Computed values

According to vdW-DF-cx, rhombohedral Ag3SBr [R3, no. 146] (remark: without LO-TO splitting) has a highest phonon wavenumber at q = 0 (without LO–TO splitting) of 282 1/cm.
According to r2SCAN, high quartz (SiO2) (-1% (11-20) biaxial strain) (remark: doubtful) has a harmonic average of the effective mass of holes over crystal directions of 2.413 m_e.